First-principles data

crystal	symmetry	theory	average volume per atom [Å³ per atom]
orthorhombic rubidium thallium titanium oxide RbTlTiO3	Cmcm, #63	r²SCAN	19